When wurtzite SiGe (under uniaxial strain of -1.2% in the [0001] direction) is calculated with GFN1-xTB (tight binding), the average volume per atom is 23.0 Å³ per atom.

We ran DFT (PBE) on Sr₂TiRuO₆ (#123) ((001) plane strained biaxially by +1.5%) and found that its average volume per atom is 12.5 Å³ per atom.

We ran DFT (PBE) on MgZn₃Bi₂S (#123) and found that its average volume per atom is 26.7 Å³ per atom.

We ran PET-OMAD-S (machine-learned potential) on Nb3CN2 (C2/m) (-2.25% biaxial strain in the (001) plane) and found that its average volume per atom is 10.5 Å³ per atom.